Computed values

DFT-r2SCAN predicts that diffusion of H along the fcc Rh Σ5 (210)[001] symmetric tilt GB (remark: this method missed its lab check) has a segregation energy relative to the most stable site in bulk Rh (negative = favourable) of -0.46 eV.